DFT results

With r²SCAN, we obtain for KH3PO3F (P2_1/c) a high-frequency dielectric constant of 2.12, an ionic dielectric constant ε_ion of 2.68, a n of 1.46, a refractive index anisotropy (Δn) of 0.029, a normal-incidence reflectance below the band gap of 0.035 and an electronic polarizability of 7.24 Å³ per formula unit.
With HSE06, we obtain for Y2Zr2O7 pyrochlore a high-frequency dielectric constant of 4.11, a n of 2.03, a refractive index anisotropy (Δn) of 0.000, a normal-incidence reflectance below the band gap of 0.115 and an electronic polarizability of 17.5 Å³ per formula unit.
With HSE06, we obtain for Ba5Re3O15Cl (P6_3cm) a high-frequency dielectric constant of 3.45, a n of 1.86, a refractive index anisotropy (Δn) of 0.058, a normal-incidence reflectance below the band gap of 0.090 and an electronic polarizability of 43.7 Å³ per formula unit.
With HSE06, we obtain for MgZn2P2 (magnesium zinc phosphide) (P-3m1) a high-frequency dielectric constant of 10.1, a n of 3.18, a refractive index anisotropy (Δn) of 0.003, a normal-incidence reflectance below the band gap of 0.272 and an electronic polarizability of 15.5 Å³ per formula unit.